Q: What does DFT-r2SCAN give for MgCd2OsO6 [P21/c]?
A: The magnetic moment per atom is 0.00 μB per atom.